Simulation summary

crystal  space group  case  functional  remark  result
TaNiCo$_4$  F$\bar{4}$3m  -  r2SCAN meta-GGA  -  N(E) within ~0.2 eV of E$_F$ 1.176 states/eV per atom; spin polarisation near the Fermi level -59.56 %; largest local magnetic moment (spin contribution) 1.748 μ_B
Co4Ni4As3P  I4mm  -  DFT (PBEsol)  -  volume per atom 12 Å³/atom
strontium metavanadate  C2/m  -  r2SCAN meta-GGA  without LO-TO splitting  highest optical phonon frequency at Γ 930 cm-1
monoclinic digallium triselenide  -  +4.5% (010) biaxial strain  DFT (PBEsol)  doubtful  ε(0) 13
MgZn$_2$N$_2$  P$\bar{3}$m1  +2% (0001) biaxial strain  r2SCAN meta-GGA  -  relative change in the (0001) interplanar spacing -1.776 %
Au$_4$H$_4$SeS$_3$  Cm  -2.4% (100) biaxial strain  rVV10  without LO-TO splitting  highest optical phonon frequency at Γ 2421 cm-1
ordered Cd$_{0.5}$Hg$_{0.25}$Zn$_{0.25}$Se  I$\bar{4}$  -  DFT-LDA  -  alloy formation enthalpy from the I$\bar{4}$2m parent compounds Hg$_3$ZnSe$_4$ and Cd$_3$ZnSe$_4$ 1.889 meV per atom
SnPbGe$_4$  Imm2  -  DFT (PBEsol)  without LO-TO splitting  highest optical phonon frequency at Γ 268 cm-1